Computed values

B$_{3}$N$_{2}$P (P3m1) by DFT (PBEsol) -> bulk modulus 253 GPa